Calculated properties

perovskite cell of 8 BaTiO₃ units with 2 of its titanium atoms replaced by tin, one quasi-random cell, stress-free / HSE06 on r2SCAN+rVV10 geometries (remark: not checked against measurements) / energy of formation from the perovskites, 0.75 BaTiO₃ + 0.25 BaSnO₃: -5.1 meV per formula unit